compound, system, functional, remark, ¹⁷O NMR quadrupolar coupling parameter C_Q [MHz]
non-crystalline InGaZnO4, "O atom (bonded to 2 In and 1 Ga; 3.63 Å from the defect) at an O vacancy (charge +2; the missing O was bonded to 1 Ga and 2 Zn; nearest metals Zn at 2.6 Å, Zn at 2.8 Å, Zn at 2.9 Å, Ga at 2.9 Å and Ga at 3.5 Å)", LAK on r2SCAN geometries, such values missed their lab check; a learned potential made the glass, 4.98